Simulation summary

Q: What does LDA give for FeIn₇Se₈ (P3m1) (close pair) (remark: doubtful: it includes the strain energy of another functional's geometry)?
A: The pair binding energy (negative = bound) is 0.129 eV.